Calculated properties

Crystal	Symmetry	Case	Functional	Remark	Result
gaseous NiH2	-	name: nickel dihydride	ωB97M-V//ωB97X-D3(BJ)	a ground state's spin is unsure	energy of the relaxed anion relative to the anion at the neutral geometry -0.57 eV
amorphous Si3N4 terminated with 4.3 F atoms and 4.3 NH groups per nm²	-	etch step (*N)SiF3 + H2O(g) → *NH + SiF3(OH)(g) (H2O breaking the last Si-N back bond; once the site has reacted with 2 HF), reaction site: Si, initial bonds to F: 1.57, 1.57 and 1.58 Å, to N: 1.68 Å, bond broken: 1.68 Å, cell area: 1.16 nm²	HSE06-D3(BJ)//r2SCAN+rVV10	not checked against measurements; its edge-sharing tetrahedra may be unusually reactive; one patch of a glass that a learned potential made; one site of one small amorphous model; the reference surface relaxed to a lower form; the surface is metastable, as it has a lower form	reaction energy from separated reactants to separated products 0.21 eV; ΔE_rxn from isolated reactants to adsorbed products (before desorption) -0.39 eV; energy required to desorb the volatile reaction product 0.59 eV
IGZO	P2/m, No. 10	(F_i–Al_Ga) defect complex, Ga and Zn ordered in rows, charge 0, spin 1/2, about C1 symmetry, nucleus: Al with 1 F at 1.78 Å and 5 O at 1.83 to 2.07 Å, part of the defect, 2.07 Å from the atom with the most spin	PBEsol on HSE06 geometries	-	quadrupole coupling constant CQ(²⁷Al) -7.91 MHz; net unpaired spin inside the atomic Voronoi polyhedron -0.002 electrons
gas-phase dissociative ionization e⁻ + MoCl3(OiPr) → MoCl3 + OiPr⁺ (rearranged) + 2 e⁻	-	-	B2GP-PLYP-D3(BJ)//ωB97X-D3(BJ)	not checked against measurements	0 K thermochemical limit for the reaction 9.22 eV
Al(CH3)2F* decomposition to Al(CH3)F* + CH3* on an Al-terminated γ-TiAl(110) slab	-	-	r2SCAN+rVV10//rev-vdW-DF2	this method puts whole depositions too far uphill; the slab's lower magnetic state isn't used	ΔE_rxn (species adsorbed separately) 0.12 eV
gas-phase reaction PH2F → PH2 + F	-	-	a collision-limit estimate on ωB97M(2)//PBE0-D3(BJ)	not checked against measurements	log₁₀ of the upper-bound high-pressure-limit rate coefficient in s⁻¹ at 200 °C -34.3; log₁₀ of the upper-bound high-pressure-limit rate coefficient in s⁻¹ at 300 °C -25.4; log₁₀ of the upper-bound high-pressure-limit rate coefficient in s⁻¹ at 400 °C -19.1
3C-SiC	F-43m	B on C's site, 3C polytype, charge 0, spin 1/2, about C1 symmetry, nucleus: Si with 3 C at 1.89 to 1.90 Å and 1 B at 1.92 Å, 1.92 Å from the atom with the most spin	PBEsol on HSE06 geometries	-	net unpaired spin inside the atomic Voronoi polyhedron 0.006 electrons
gas-phase dissociative ionization e⁻ + In(vinyl)3 → In(vinyl)2⁺ + C2H3 + 2 e⁻	-	-	CCSD(T)//ωB97X-D3(BJ)	not checked against measurements	0 K thermochemical limit for the reaction 9.12 eV
SiMe3(NEt2) adsorbed on dried amorphous SiO2, with strained, exposed Si and 1.4 free OH per nm²	-	non-dissociative adsorption, θ = 0.69 nm⁻²	r2SCAN+rVV10	this method missed its lab check; one small patch, and a learned potential made the glass; the surface is metastable, as it has a lower form	Ead (negative values indicate attraction to the surface) -1.68 eV
oxidative addition reaction MoCl4 + N2H4 → Mo(NH2)2Cl4 in the gas phase	-	-	ωB97X-D3(BJ)	the path may end in a higher isomer of the product	reaction entropy change ΔS at 298 K and a pressure of 1 bar -187.5 J/(mol K); zero-point energy correction to the reaction enthalpy 1.1 kJ mol⁻¹
clean Si(001)-(2×1)	-	reaction H2O(g) → OH* + H* (dissociative adsorption) at neighbouring atoms of two dimers in one row (bare Si and bare Si), 2.36 nm² surface cell	r2SCAN+rVV10	not checked against measurements	energy of adsorption before reaction, with negative values for bound states -0.94 eV
H2* → 2 H* on Co/Si-terminated CoSi2(110)	-	-	optB88-vdW//rev-vdW-DF2	not checked against measurements	ΔE_rxn (species adsorbed separately) -0.09 eV
TiSi2	Fddd	P trapped at a vacancy of Ti, P next to 7 Si and 4 Ti, one Si atom moved from its own site to a site of Ti, including the vacancy's formation, P taken from PH3 with release of H2, removed Ti referred to the pure element	PBEsol on rescaled r2SCAN geometries	not checked against measurements	E_sol (no ZPE) 3.74 eV; solution energy with zero-point vibrational energy (ZPVE) evaluated at the r2SCAN level 3.55 eV
Ce-doped antipolar orthorhombic Pbca ZrO2 with 25% of the cation sites occupied by Ce	-	zero pressure, one Zr24Ce8O64 SQS	DFT (LDA)	-	smallest pseudocubic lattice constant 5.117 angstrom; second-longest pseudocubic lattice parameter 5.140 angstrom; long-axis lattice parameter of the pseudocubic cell 5.260 angstrom
C	Fd-3m	interstitial Al, charge +2, 1 unpaired electron, no free-carrier scattering, 1e20 defects/cm³	PBEsol (partly with r2SCAN force constants) + T-matrix and Boltzmann transport	the same calculation in r2SCAN missed its lab check on dopants that give free carriers; leaves out scattering by the defect's spin or reorientation; from a small supercell, whose images affect the defect strongly	suppression of the phonon thermal conductivity at 300 K 76 %; thermal resistivity increment ΔW (300 K) 1.4 m K/kW
the gas-phase dissociative electron attachment e⁻ + CCl2BrI → CClBrI + Cl⁻	-	-	PBE0-D3(BJ)//ωB97X-D3(BJ)	not checked against measurements	0 K thermochemical limit for the reaction -0.76 eV